DFT results

amorphous In-Ga-Zn oxide (In:Ga:Zn = 5:1:3), O atom (bonded to 2 In and 2 Zn; 3.15 Å from the defect) at an O vacancy (charge 0; the missing O was bonded to 3 In; nearest metals In at 2.0 Å, Zn at 2.2 Å, In at 2.4 Å, In at 2.5 Å and In at 2.9 Å); DFT-r2SCAN (remark: such values missed their lab check; a learned potential made the glass; the structure isn't a minimum in HSE06; it may ionize in a larger cell); quadrupole coupling C_Q of ¹⁷O: 3.08 MHz; field-gradient asymmetry η: 0.34
hydrogen-covered (000-1) face of 4H-SiC with bilayer-high surface steps, reaction SiHCl(g) + H* → SiH2Cl* (insertion in a surface bond) at a surface Si atom at a step's edge, 2.62 nm² simulation cell; transition-state theory on ωB97M-V//r2SCAN+rVV10 with a CCSD(T) cluster correction (remark: not checked against measurements); log10 of the rate of crossing the barrier in s⁻¹ (from the gas at 1 Torr, per free site, 1100 °C): 2.2; log10 of the rate of crossing the barrier in s⁻¹ (from the gas at 1 Torr, per free site, 1350 °C): 2.3; log10 of the rate of crossing the barrier in s⁻¹ (from the gas at 1 Torr, per free site, 1600 °C): 2.3; log10 of the rate constant of crossing the barrier in s⁻¹ (from the adsorbed state, 1100 °C): 10.3; log10 of the rate constant of crossing the barrier in s⁻¹ (from the adsorbed state, 1350 °C): 10.6; log10 of the rate constant of crossing the barrier in s⁻¹ (from the adsorbed state, 1600 °C): 10.8
substitutional Sn on the Hf site in freestanding 1T-HfS2 monolayer; DFT-HSE06 (remark: such values missed their lab check); transition level above valence band (0/-1): 1.89 eV; transition level below conduction band (0/-1): 0.29 eV; transition level relative to the vacuum level (0/-1): -5.17 eV; transition level above valence band (-1/-2): 2.25 eV; transition level below conduction band (-1/-2): -0.07 eV; transition level relative to the vacuum level (-1/-2): -4.80 eV
the gas-phase reaction SnCl3(NEtMe) → SnCl3 + NEtMe; a collision-limit estimate on CCSD(T)//PBE0-D3(BJ) (remark: not checked against measurements); log10 of an upper bound on the high-pressure rate constant in s⁻¹ (200 °C): -8.6; log10 of an upper bound on the high-pressure rate constant in s⁻¹ (300 °C): -3.6; log10 of an upper bound on the high-pressure rate constant in s⁻¹ (400 °C): -0.2